Calculations on Y5Mo2O12 (C2) with r²SCAN+U yield a ρ_calc of 5.48 g/cc and an energy relative to the most stable decomposition products of -6 meV/atom.